First-principles data

YBr3 [R-3], sheet, 3 layers by r2SCAN+D3(BJ) → CBM depth below vacuum 3.36 eV
ScTaO4 (scandium tantalate) [Pmn21, #31], (100) surface, 7.8 Å film by HISS+SOC → CBM depth below vacuum 2.31 eV
perovskite strontium hafnium sulfide (100) surface [Pnma, #62], 3.5 Å film by HSE06 → CBM depth below vacuum 4.13 eV
InSb2Se (010) surface [P-1, #2], 7.0 Å film by r2SCAN → CBM depth below vacuum 3.69 eV
ZnSnPSb (010) surface [Cc, #9], 4.2 Å film by HSE06 → CBM depth below vacuum 4.11 eV
Mg5SSe4 (010) surface [Immm, #71], 10.8 Å film by rVV10 → CBM depth below vacuum 3.42 eV
Pb2HgF6 [Immm], (100) surface, 8.2 Å film by HISS+SOC → CBM depth below vacuum 2.81 eV
MoSeTe [P63mc], sheet, 1 layer by r2SCAN (remark: doubtful) → CBM depth below vacuum 4.29 eV
Cs2TlVSe4 (100) surface [I-42m, #121], 12.7 Å film by vdW-DF2 → CBM depth below vacuum 3.96 eV
InGaBi2 (110) surface [I-42d, #122], 4.6 Å film by r2SCAN → CBM depth below vacuum 3.69 eV
Ga4N3P, (11-20) thin film, about 8 Å thick (on the ordered crystal's own axes), with Sb for the outermost P by HSE06 → CBM depth below vacuum 3.83 eV
AgIn2AsSe2 (100) surface [I-4m2, #119], 4.3 Å film by HISS+SOC → CBM depth below vacuum 3.97 eV
RbAlPH (11-20) surface [P63mc, #186], 5.9 Å film by HSE06 → CBM depth below vacuum 2.12 eV
BaPdCl4 (010) surface [Pbcn, #60], 18.6 Å film by r2SCAN+D3(BJ) → CBM depth below vacuum 4.22 eV
SiAsS, neutral Si vacancy in a sheet, 36-atom cell by HSE12s → CBM depth below vacuum 5.21 eV
PbSeO4 [P21/c], (001) surface, 7.0 Å film by r2SCAN+rVV10 → CBM depth below vacuum 3.85 eV